Computed values

According to PET-OMat-S (machine-learned potential), Ag$_{2}$LaMg$_{2}$ (I4/mmm) has a ΔE$_{f}$ of -0.26 eV per atom.
At the HISS level, RuNb$_{3}$ (Fm-3m) (pressurized to 15 GPa) shows an electronic density of states near the Fermi level (within about 0.2 eV) of 0.434 states/eV per atom and an average Fermi velocity of 6.652 10⁵ m/s.
According to GGA-PBEsol, Lu$_{2}$Ba$_{2}$O$_{5}$ (P4/mmm) has a hole effective mass m$_{h}$* harmonically averaged over directions of 1.533 m_e, a G$_{H}$ of 25.57 GPa, a polycrystalline Young's modulus (Hill) of 70.94 GPa, a C$_{11}$ of 150.9 GPa and a C$_{12}$ of 146.9 GPa.
According to HSE06 hybrid DFT, GeSi$_{5}$C$_{5}$Sn (P3m1) (pressurized to 10 GPa) has a volume per atom of 11.9 Å³ per atom.